Simulation summary

## bare Ir(111), Cl atom (in Cl3Si; bonded to Si; one of 2 alike) of reacted SiCl4 (split into Cl3Si (on Ir) and Cl (on Ir)), coverage 0.98 per nm²
r²SCAN+rVV10 results
remark: other products may be lower
r(Cl-Si): 2.06 Å
Δz above the uppermost heavy atom of the adsorbate-free surface: 3.4 Å

## free pair of neutral sodium and osmium atoms, lowest electronic state found, the interaction energy over the bare nuclei's repulsion
scalar-relativistic r²SCAN results
remark: not checked against measurements; lacks spin-orbit coupling, which matters here
interatomic screening function at 1.5 Å separation: 0.00137
interatomic screening function at 1.6 Å separation: 0.000999
interatomic screening function at 1.8 Å separation: 0.000424
interatomic screening function at 2 Å separation: 8.33e-05
interatomic screening function at 2.2 Å separation: -0.000124
interatomic screening function at 2.4 Å separation: -0.000245

## p(2×2) asymmetric-dimer reconstruction of clean Si(100), C atom (in C2F3O2; bonded to 2 O and C, and to Si of the surface) of reacted CF3COOH (split into C2F3O2 (on Si) and H (on Si)), coverage 0.85 per nm²
HSE06 ΔSCF on r²SCAN+rVV10 geometries results
remark: not checked against measurements; other products may be lower
C 1s core-electron binding energy shift (ΔCEBE) relative to C bound to 2 O and C in an isolated CF$_3$COOH molecule: -4.47 eV

## SiO$_2$(101) surface in the α-cristobalite phase with a silanol number of 4.9 OH/nm² (single silanols), etch step (*O)HfF3 + HCl(g) → *OH + HfClF3(g) (HCl breaking the last Hf-O back bond; once the site has reacted with 2 HF; Hf in place of the reacting Si atom; the site also has a dative bond to *OH), 1.63 nm² cell
r²SCAN+rVV10 results
remark: the reference surface relaxed to a lower form
change in outward dipole moment per cell after the reaction step and removal of any gaseous product, relative to the surface before the step: 0.35 e Å

## complex of added F and an As dangling bond (back bonds to two Ga and one In) in the vicinity of the Al$_2$O$_3$–In$_{0.5}$Ga$_{0.5}$As(110) interface, 1.0 Å into the In0.5Ga0.5As from interface 2, the lower (110) face of In0.5Ga0.5As against Al2O3
HSE06 results
remark: one site in one model; the site was built around H, so may be tight; a lower structure may be missing; the passivant doesn't stay bonded at the defect; the defect moves or rebonds away from this site; its depth differs with its charge; not checked against measurements
binding energy of F relative to a free F atom (positive if bound), charge state -1 before and after binding: 2.95 eV

## the gas-phase dissociative electron attachment e⁻ + GaMe2(NC4H8) → GaMe(NC4H8)⁻ + CH3, ligand: pyrrolidino
PBE0-D3(BJ)//ωB97X-D3(BJ) results
remark: not checked against measurements
thermodynamic energy threshold E$_{thr}$ at 0 K: 1.98 eV

## non-crystalline InGaZnO$_4$, 14 O atoms (those within 4 Å of the defect) at an O vacancy (charge 0; the missing O was bonded to 1 In, 1 Ga and 1 Zn; nearest metals In at 1.8 Å, Zn at 1.9 Å, Ga at 2.3 Å, In at 2.9 Å and In at 3.5 Å)
r²SCAN results
remark: not checked against measurements; a learned potential made the glass
site-averaged initial-state O 1s CLBE shift relative to the same sites without the defect: 0.06 eV

## the reaction Al(CH3CH(CH2)CH3)2Br* → Al(CH3CH(CH2)CH3)2* + Br* on Al-terminated γ-TiAl(110)
harmonic transition-state theory on rev-vdW-DF2 results
remark: this method missed its lab check on barriers
log10 k$_f$(200 °C) in s⁻¹: 11.1
log10 k$_f$(300 °C) in s⁻¹: 11.4
log10 k$_f$(400 °C) in s⁻¹: 11.5
log10 of the site-normalized backward rate constant in s⁻¹ at unit coverages, 300 °C: 11.2
log10 of the reaction probability per gas-surface collision at 300 °C: 0.0

## amorphous In-Ga oxide (In:Ga = 3:1), O atom (neighbours Ga at 1.86 Å (which has 4 O), Ga at 1.88 Å (4 O), In at 2.43 Å (6 O)), defect-free, quenched sample 2
LAK ΔSCF on r²SCAN geometries results
remark: not checked against measurements; a learned potential made the glass
O 1s XPS binding energy shift vs. the mean over O atoms in the defect-free film: 0.30 eV

## gaseous InH2(NH2), name: amidodihydridoindium
ωB97M-V without VV10//ωB97X-D3(BJ) results
permanent dipole moment: 0.28 D

## SiC (P63mc), recoiling C atom, 4H polytype, on one of the polytype's inequivalent sites, bonded to 4 Si, 192-atom cell at 0 K, kicked along [0.59 -1 0.41 -0.04], 34° from pointing at a bonded neighbour, on a line that passes 0.4 Å from the C atom 3.0 Å ahead, one trajectory after a recoil of 29.7 eV
r²SCAN molecular dynamics results
E$_{kin}$ of the PKA at 272.57 fs: 0.25 eV

## single molybdenum adatom on Cu(111) whose surface layer is a quarter Bi
transition-state theory on r²SCAN+rVV10 results
remark: not checked against measurements; the adatom is metastable, as it's lower once it enters or rearranges the surface; functionals disagree on its spin; the added element's arrangement is assumed
k$_{hop}$ per path along the easiest direction (T = 25 °C): 85000 s⁻¹
k$_{hop}$ per path along the easiest direction (T = 100 °C): 2.6e+06 s⁻¹
k$_{hop}$ per path along the easiest direction (T = 250 °C): 1.3e+08 s⁻¹
k$_{hop}$ per path along the easiest direction (T = 400 °C): 1.1e+09 s⁻¹

## clean TiSi$_2$(001) with the C54 structure, reaction [C4H9S]* + Ru(tmm)(CO)3 → [C4H9S]Ru(tmm)(CO)2* + CO (Ru(tmm)(CO)3 = tricarbonyl(trimethylenemethane)ruthenium) at a full inhibitor layer of butanethiol (bound by BuSH → C4H9S* + H*; 5.1 per nm²), less one molecule per cell,, 1.57 nm² cell, gas at 10 Pa
transition-state theory on optB88-vdW//r²SCAN+rVV10 results
remark: not checked against measurements; a higher saddle may lie on the way; an unconfirmed saddle; other bonds change too; the slab has a lower form; with estimated vibrations
log10 of the net rate per site in s⁻¹ at 150 °C, for this reaction in the absence of competing ones: -15.3
log10 of the net rate per site in s⁻¹ at 250 °C, for this reaction in the absence of competing ones: -12.8
log10 of the net rate per site in s⁻¹ at 350 °C, for this reaction in the absence of competing ones: -11.1

## amorphous In-Ga-Zn oxide (In:Ga:Zn = 5:1:6), O atom (bonded to 2 In and 1 Zn; 1.56 Å from the defect) at an O vacancy holding two H (charge +2; as one H on metal and a hydroxyl; the missing O was bonded to 1 In, 1 Ga and 1 Zn; nearest metals Zn at 1.7 Å, Ga at 2.0 Å, In at 2.8 Å, Zn at 3.3 Å and Zn at 3.3 Å)
HSE06 on r²SCAN geometries results
remark: such values missed their lab check; a learned potential made the glass
oxygen-17 quadrupolar coupling C_Q: 2.59 MHz

## amorphous In-Ga oxide (In:Ga = 1:1), O atom (bonded to 1 In and 2 Ga at 1.87 to 2.10 Å), defect-free, quenched sample 4
r²SCAN with semicore states results
remark: such values missed their lab check; a learned potential made the glass
oxygen-17 quadrupolar coupling C_Q: 6.40 MHz

## SiH$_2$Cl$_2$* dissociation to SiHCl$_2$* + H* over Si-terminated TiSi(210) (lattice constants b < c < a)
rev-vdW-DF2 results
remark: it probably has a faster way to split
r(Si···H) of the scissile bond in the transition structure: 1.85 Å
ν$_{imag}$ of the transition state (magnitude, slab frozen): 165 cm^-1
q$_{ads}$(TS), net Bader charge: -0.96 e
ZPE difference between transition state and initial state: -0.06 eV

## TiN (Fm-3m), Nb on Ti's site at the top of the slip by 1/2[1-10] on (110)
RPBE on r²SCAN geometries results
remark: not checked against measurements
segregation energy at the site closest to the fault plane (negative = bound): -0.109 eV

## one O2 molecule on free-standing monolayer h-BN with a six-atom hole (one ring) whose 6 rim atoms each carry one H
HSE06-D3(BJ) on r²SCAN+rVV10 geometries results
remark: r2SCAN+rVV10 missed its lab check on the few such cases measured; bonds of the sheet break open; the molecule pulls one of the sheet's atoms from its place; one such state, which may not be the lowest
energy relative to the free gas (dissociated and chemisorbed): -6.76 eV

## short-circuited TiB$_2$(0001)/HfO$_2$(001)/TiB$_2$(0001) capacitor with a polar Pca2_1 film and B-terminated electrodes, 8 cation planes thick, AlB2-type TiB2 strained to fit the film, abrupt single-domain model, polarization counted from cubic fluorite, planes counted from the interface that the polarization points away from
r²SCAN+rVV10 results
remark: not checked against measurements
layer-resolved density of states at E$_F$ for cation layer 7: 0.0032 per eV per cation
layer-resolved density of states at E$_F$ for cation layer 8: 0.073 per eV per cation

## 2H-molybdenum diselenide, Ti$_\text{Mo}$ center
r²SCAN+rVV10 with HSE06 band edges results
remark: this method missed its lab check
minimum stable charge q$_{min}$: -2 e

## amorphous HfO$_2$ with 6.7 OH groups/nm², I atom (bonded to C, and to Hf of the surface) of intact adsorbed EtI, coverage 0.84 per nm²
r²SCAN+rVV10 results
remark: one small patch, and a learned potential made the glass
r(I-C): 2.18 Å
I–Hf(surf) bond length: 3.52 Å
Δz above the uppermost heavy atom of the adsorbate-free surface: -0.8 Å

## indium arsenide (No. 216), 90° partial dislocation of Shockley type, Burgers vector 1/6⟨112⟩, line along ⟨110⟩, glide plane (111), core structure: glide set, with the single-period reconstruction, dipole array with cores 21 Å apart
HSE06 on r²SCAN geometries results
remark: not checked against measurements; a filled level lies in the conduction band, which a lone core would probably empty; an electronic state is unsure
total energy per unit length of dislocation line, E$_{core}$ + E$_{el}$ + E$_{SF}$, As/In core average: 0.475 eV/Å

## fragmentation of surface-bound Sc(cyclo[CCHCHCHCH]) into Sc and cyclo[CCHCHCHCH] adsorbates on the (111) face of Al$_3$Sc (Al/Sc-terminated)
harmonic transition-state theory on r²SCAN+rVV10//rev-vdW-DF2 results
remark: the same calculation in rev-vdW-DF2 missed its lab check on barriers; the saddle has no imaginary mode on a rigid slab; the program warned about an electronic state; a much lower path may exist; DFT didn't follow the whole path
log10 k$_f$(200 °C) in s⁻¹: -8.7
log10 k$_f$(300 °C) in s⁻¹: -4.9
log10 k$_f$(400 °C) in s⁻¹: -2.3
log10 of the site-normalized backward rate constant in s⁻¹ at unit coverages, 300 °C: 6.8

## adsorbate-free Ru(0001), C atom (in CH3; bonded to 3 H, and to 3 Ru of the surface) of reacted AlMe2(OiPr) (split into C4H10AlO (on Ru) and CH3 (on Ru)), coverage 0.99 per nm²
PBEsol ΔSCF on r²SCAN+rVV10 geometries results
remark: its lab check passed, but had no case like this; other products may be lower
C 1s core-level binding energy (CLBE, Fermi-level reference, aligned to one measured peak): 284.27 eV